| Compound | Symmetry | Case | Theory | Frequency of the lowest Γ-point optical mode (negative values denote imaginary frequencies) [cm-1] |
|---|---|---|---|---|
| CsCl-type LiAg | Pm-3m, no. 221 | uniaxial [110] strain of +2%, laterally clamped | vdW-DF-C09 | 340.4 |